{"formula": "IrNiCuS4", "sg": "Imma", "case": "Rh_Ir, site fraction 1/4", "xc": "HSE06 hybrid DFT", "substitution energy [eV]": -0.36}
{"formula": "scheelite-type LuVO4", "sg": "I41/a", "case": "Dy substituting for Lu, 1 in 4", "xc": "r2SCAN meta-GGA", "substitution energy [eV]": 0.04}
{"formula": "ilmenite TiNiO3", "sg": "R-3", "case": "P_Ti, site fraction 1/8", "xc": "WC", "remark": "not the ground state; doubtful: it includes the strain energy of another functional's geometry", "substitution energy [eV]": 4.63}
{"formula": "BaAu", "sg": "Pnma", "case": "Zn substituting for Au, 1 in 16", "xc": "r2SCAN meta-GGA", "substitution energy [eV]": 1.23}
{"formula": "δ-WN", "sg": "P-6m2", "case": "Cd substituting for W, 1 in 18", "xc": "HSE06 hybrid DFT", "substitution energy [eV]": 0.19}
{"formula": "Al9Co2Sr", "sg": "P6/mmm", "case": "Pt_Co, site fraction 1/4", "xc": "AM05", "remark": "doubtful: it includes the strain energy of another functional's geometry", "substitution energy [eV]": -0.29}
{"formula": "Al9Y2Ca", "sg": "R-3m", "case": "Sr_Y, site fraction 1/8", "xc": "r2SCAN meta-GGA", "substitution energy [eV]": 1.15}
{"formula": "Rh2ZrSc", "sg": "P4/mmm", "case": "W_Sc, site fraction 1/8", "xc": "TM", "remark": "doubtful: it includes the strain energy of another functional's geometry", "substitution energy [eV]": 2.63}
{"formula": "fergusonite TaYO4", "sg": "C2/c", "case": "Bi_Y, site fraction 1/8", "xc": "DFT (PBEsol)", "substitution energy [eV]": 6.56}
{"formula": "CrZr3Hf2N6", "sg": "P-3m1", "case": "Mo_Hf, site fraction 1/6", "xc": "r²SCAN+rVV10", "remark": "doubtful: it includes the strain energy of another functional's geometry", "substitution energy [eV]": 2.93}
{"formula": "Sr2MgAg", "sg": "P4/mmm", "case": "Sn substituting for Mg, 1 in 8", "xc": "HSE06 hybrid DFT", "remark": "doubtful: it includes the strain energy of another functional's geometry", "substitution energy [eV]": -1.56}
{"formula": "TiSn2O4", "sg": "P4_2/mbc", "case": "Si_Ti, site fraction 1/4", "xc": "HSE06 hybrid DFT", "substitution energy [eV]": 2.14}
{"formula": "FeZr6Sb2", "sg": "P31m", "case": "Hf_Zr (14-fold site), site fraction 1/18", "xc": "SevenNet-l3i5 (machine-learned potential)", "substitution energy [eV]": 0.00}
{"formula": "Bi2RhZr6", "sg": "P-62m", "case": "Pb_Bi, site fraction 1/6", "xc": "HSE06 hybrid DFT", "substitution energy [eV]": 0.53}
{"formula": "Ba3Sn2O7", "sg": "I4/mmm", "case": "Pb substituting for Sn, 1 in 4", "xc": "DFT (PBEsol)", "substitution energy [eV]": 2.80}
{"formula": "Hf3Sc5N8", "sg": "R-3m", "case": "O_N (next to 3 Hf and 3 Sc), site fraction 1/16", "xc": "DFT (PBEsol)", "substitution energy [eV]": -1.57}
{"formula": "PtRh2Mg6", "sg": "P-3m1", "case": "Cu_Rh, site fraction 1/8", "xc": "MACE-MPA-0 (machine-learned potential)", "substitution energy [eV]": 1.06}
{"formula": "ZnGa2O4", "sg": "Imma", "case": "Mg substituting for Zn, 1 in 4", "xc": "r²SCAN-L", "remark": "doubtful: it includes the strain energy of another functional's geometry", "substitution energy [eV]": -3.09}
{"formula": "CuAsO4", "sg": "I-4", "case": "Zn_Cu, site fraction 1/4", "xc": "r²SCAN+D3(BJ)-ATM", "substitution energy [eV]": -0.87}
{"formula": "HfZrN2", "sg": "Pmmn", "case": "Nb substituting for Hf, 1 in 8", "xc": "r2SCAN meta-GGA", "substitution energy [eV]": 1.30}
{"formula": "Zr4RhGe", "sg": "I422", "case": "Sb substituting for Ge, 1 in 4", "xc": "HSE06 hybrid DFT", "substitution energy [eV]": 0.30}
{"formula": "BiPd6Ca", "sg": "P4/mmm", "case": "Zr_Ca, site fraction 1/4", "xc": "DFT (PBEsol)", "substitution energy [eV]": -1.71}
{"formula": "1T-TiSe2", "case": "Sc_Ti, site fraction 1/9", "xc": "r²SCAN+rVV10", "substitution energy [eV]": -0.63}
{"formula": "monoclinic In2Ge2O7", "case": "Nb_In, site fraction 1/6", "xc": "HSE06 hybrid DFT", "substitution energy [eV]": -0.81}
{"formula": "Ti3Zn3N", "sg": "Fd-3m", "case": "B substituting for N, 1 in 4", "xc": "HSE06 hybrid DFT", "substitution energy [eV]": 2.85}
{"formula": "Zn2SSe", "sg": "Cm", "case": "Te substituting for S (site 1 of 3), 1 in 9", "xc": "r²SCAN+SOC", "remark": "doubtful: it includes the strain energy of another functional's geometry", "substitution energy [eV]": 1.06}
{"formula": "PdK3H5", "sg": "P4/mbm", "case": "Ag_K (10-fold site), site fraction 1/12", "xc": "MACE-MPA-0 (machine-learned potential)", "substitution energy [eV]": 1.13}
{"formula": "GaPt6Ba2Ge", "sg": "R-3m", "case": "Rb_Ba, site fraction 1/6", "xc": "PET-OMat-S (machine-learned potential)", "substitution energy [eV]": 1.90}
{"formula": "Fe3ZrB2", "sg": "P6/mmm", "case": "Cu_Fe, site fraction 1/18", "xc": "r²SCAN+rVV10", "remark": "doubtful: it includes the strain energy of another functional's geometry", "substitution energy [eV]": 0.89}
{"formula": "GaNb6Ti", "sg": "Amm2", "case": "Al_Ga, site fraction 1/4", "xc": "HSE06 hybrid DFT", "remark": "doubtful: it includes the strain energy of another functional's geometry", "substitution energy [eV]": 0.13}
{"formula": "Cd2GeAs4", "sg": "Pnma", "case": "In_Cd, site fraction 1/8", "xc": "DFT (PBEsol)", "remark": "doubtful", "substitution energy [eV]": 0.29}
{"formula": "La2W3O12", "sg": "C2/c", "case": "Cd substituting for La, 1 in 4", "xc": "DFT (PBEsol)", "substitution energy [eV]": 9.23}